the fragmentation of surface-bound RhCl(CO)₂ into surface-bound RhCl(CO) and CO on RhAl(110) with Al/Rh termination and a pre-existing Rh adlayer of 15.8 atoms nm⁻² (1.01 nm² cell) was studied in rev-vdW-DF2 (remark: this method missed its lab check on clean surfaces' barriers; the surface itself rearranges), where its activation energy from the adsorbed reactant equals 0.22 eV and its TS energy vs. gas-phase reactant equals -3.80 eV. Within DD-PBE0 on HSE06 geometries, a pair made of Ti substituting for Hf and Lu substituting for Hf in monoclinic HfO$_2$ (P2$_1$/c) (charge state 0, total spin 1/2, approximate point group C1) is found to have a total hafnium spin population of -0.02 electrons, a total lutetium spin population of 0.00 electrons, a total oxygen spin population of 1.06 electrons and a total titanium spin population of -0.03 electrons.